r2SCAN run on Bi4WMoO12 [P21] finished: incompressibility = 49 GPa